At the DFT-r2SCAN level, the (001) surface of Co2B [Fddd] (ending in Co over 2 B and, on the other side, ending in 2 Co over Co) shows an avg. surface energy γs of 2.98 J/m² and a mean tensile surface stress τ (in-plane average) of 2.3 N/m.
According to DFT-r2SCAN, the (001) surface plane of monoclinic Sc2Mn2GeSiC [Cm, No. 8] (top layer Ge, then Sc and, on the other side, top layer Si, then Sc) has an avg. surface energy γs of 1.24 J/m² and a mean tensile surface stress τ (in-plane average) of 2.4 N/m.
According to r²SCAN+rVV10, the (110) surface plane of tetragonal Mg4MnTe4Se [I-4, No. 82] (top layer half a plane of Te, then Mn and, on the other side, top layer half a plane of Te, then Mg) has an avg. surface energy γs of 0.67 J/m², a filled surface-state position with respect to the VB maximum of 0.53 eV, an empty surface state depth below EC of 0.23 eV and a mean tensile surface stress τ (in-plane average) of 0.6 N/m.
At the DFT-r2SCAN level, the (001) surface plane of orthorhombic Sm3Ir2Si2 [Cmcm, No. 63] (top layer SmIr, then Sm and, on the other side, top layer Sm, then Si) shows an avg. surface energy γs of 1.37 J/m² and a mean tensile surface stress τ (in-plane average) of 1.8 N/m.
At the DFT-r2SCAN level, the (111) surface plane of cubic ScMg2Ag [F-43m, No. 216] (top layer Sc, then Ag and, on the other side, top layer Mg, then Mg and Ag) shows an avg. surface energy γs of 1.25 J/m² and a mean tensile surface stress τ (in-plane average) of 1.2 N/m.
At the DFT-r2SCAN level, the (101) surface plane of tetragonal Ba5InGa2 [I4/mcm, No. 140] (top layer Ba, then In and, on the other side, top layer Ga, then Ba) shows an avg. surface energy γs of 0.47 J/m² and a mean tensile surface stress τ (in-plane average) of 0.1 N/m.
According to DFT-r2SCAN, the (11-21) surface of Ni2Si [P-62m] (ending in 2 Si over 2 Ni and, on the other side, ending in Si over Ni) has an avg. surface energy γs of 1.93 J/m² and a mean tensile surface stress τ (in-plane average) of 2.6 N/m.
According to DFT-r2SCAN, the (100) surface plane of tetragonal Y3Ag2Au [P4/mmm, No. 123] (top layer 3 Y, then Ag2Au and, on the other side, top layer Ag2Au, then 3 Y) has an avg. surface energy γs of 1.31 J/m² and a mean tensile surface stress τ (in-plane average) of 0.6 N/m.